DFT results

Fe3Co4 (space group R-3m); PET-OMat-S (machine-learned potential); average volume per atom: 11.2 Å3/atom